crystal  space group  system  functional  remark  result
cubic MnSe(100)/cubic GaAs(100) heterojunction  -  -  r²SCAN+rVV10 with HSE06 band edges  -  barrier height for holes going from the film to the substrate -0.525 eV; barrier height for electrons going from the substrate to the film 0.366 eV
tetragonal V3B2(201) with a fcc Pt(100) overlayer  -  -  r²SCAN+rVV10  -  work of interfacial separation 5.55 J m-2; d_min (film–substrate) 2.14 Å; V_CPD 1.22 eV
half-Heusler YPtSb(110) with a cubic VH2(110) overlayer  -  -  r²SCAN+rVV10  -  d_min (film–substrate) 2.11 Å; dipole potential step across the interface 0.160 eV
cubic CuI(100) with a tetragonal Sr2TiO4(001) overlayer  -  -  r²SCAN+rVV10  -  work of interfacial separation 0.683 J m-2; d_min (film–substrate) 1.88 Å; dipole potential step across the interface -2.81 eV
ferroelectric orthorhombic ZrO2(100)/rhombohedral SnSb2Te4(0001) heterojunction  -  -  r²SCAN+rVV10 with HSE06 band edges  -  barrier height for holes going from the film to the substrate -3.12 eV; barrier height for electrons going from the substrate to the film 2.16 eV
Mg0.25Zn0.75Se/Ge interface (substrate: GaAs(110))  -  -  HSE06 + SOC  this method failed a lab check: barrier for electrons  barrier height for electrons going from the first layer to the second layer -0.124 eV
cubic ZrO2(110)/tetragonal CuGaS2(110) heterojunction  -  -  r²SCAN+rVV10 with HSE06 band edges  -  barrier height for holes going from the film to the substrate -2.55 eV; barrier height for electrons going from the substrate to the film 0.263 eV
R-3m Ba2NF(10-14) on Pm-3m TlCl(110)  -  -  r²SCAN+rVV10  -  work of interfacial separation 0.729 J m-2; d_min (film–substrate) 2.31 Å; dipole potential step across the interface -1.64 eV
cubic RbAu(110) with a hexagonal MoSe2(0001) overlayer  -  -  r²SCAN+rVV10  -  work of interfacial separation 0.410 J m-2; d_min (film–substrate) 3.33 Å; dipole potential step across the interface 0.888 eV
In0.3125Ga0.6875As0.9375P0.0625/InP interface (substrate: InP(001))  -  -  HSE06 + SOC  -  barrier height for electrons going from the first layer to the second layer 0.252 eV; barrier height for holes going from the first layer to the second layer 0.505 eV; computed bandgap of the first layer 0.628 eV; computed bandgap of the second layer 1.38 eV
cubic ZnS(110) with an orthorhombic InPO4(112) overlayer, lattice match 2  -  -  r²SCAN+rVV10  -  work of interfacial separation 0.475 J m-2; d_min (film–substrate) 1.98 Å; dipole potential step across the interface -0.174 eV
C15 YPt2(110) with a hexagonal Nb3S4(10-10) overlayer  -  -  r²SCAN+rVV10  -  work of interfacial separation 1.90 J m-2; d_min (film–substrate) 2.40 Å; V_CPD -0.513 eV
SrGa2Si2O8  Pnma  carriers: electrons  HSE06 with spin-orbit coupling where it matters, at 300 K  -  m*_DOS,e (HSE06) 0.46 m_0
orthorhombic BaTiO3(010) with an orthorhombic ZrGe2(010) overlayer  -  -  r²SCAN+rVV10  -  d_min (film–substrate) 1.97 Å; dipole potential step across the interface -0.0262 eV
CaCu5-type ThIr5(0001) with a fcc Cu(111) overlayer, lattice match 3  -  -  r²SCAN+rVV10  -  work of interfacial separation 4.38 J m-2; d_min (film–substrate) 2.56 Å; V_CPD -0.770 eV
orthorhombic BaAu2P4(011) with an orthorhombic AuSn4(001) overlayer  -  -  r²SCAN+rVV10  this method failed a lab check: work of separation  work of interfacial separation 1.16 J m-2
Fm-3m Li3Sb(110) on P42/mnm TiO2(110)  -  -  r²SCAN+rVV10 with HSE06 band edges  -  barrier height for holes going from the film to the substrate 3.20 eV; barrier height for electrons going from the substrate to the film 0.849 eV
hexagonal MoTe2(0001) with a cubic BaS(100) overlayer  -  -  r²SCAN+rVV10  -  work of interfacial separation 0.374 J m-2; d_min (film–substrate) 3.78 Å; dipole potential step across the interface -0.382 eV
orthorhombic TlI(001) with an orthorhombic AuSn4(110) overlayer  -  -  r²SCAN+rVV10 with HSE06 band edges  this method failed a lab check: a barrier's change between two metals on one substrate  barrier height Φ_Bn 0.801 eV; barrier height Φ_Bp 1.45 eV
MnMoV4  P4/mmm  -  r2SCAN meta-GGA  -  work of adhesion to the (001) face of MgO calculated with the r²SCAN meta-GGA 2.13 J m-2; wetting ratio on MgO(001) (r2SCAN) 0.41
cubic Pd13Te3(110) with a C15 NdMg2(110) overlayer  -  -  r²SCAN+rVV10  -  work of interfacial separation 3.25 J m-2; d_min (film–substrate) 2.48 Å; V_CPD -1.78 eV
P63/mmc Zn(10-10) on Pca21 HfO2(110)  -  -  r²SCAN+rVV10 with HSE06 band edges  this method failed a lab check: a barrier's change between two metals on one substrate  barrier height Φ_Bn 2.01 eV; barrier height Φ_Bp 4.03 eV
rock-salt NdSb(100) with a rutile RuO2(110) overlayer  -  -  r²SCAN+rVV10  -  work of interfacial separation 2.18 J m-2; d_min (film–substrate) 2.27 Å; V_CPD 1.54 eV
Cmce LaOS(110) on P63mc InN(10-10)  -  -  r²SCAN+rVV10 with HSE06 band edges  -  barrier height for holes going from the film to the substrate 0.653 eV; barrier height for electrons going from the substrate to the film 2.48 eV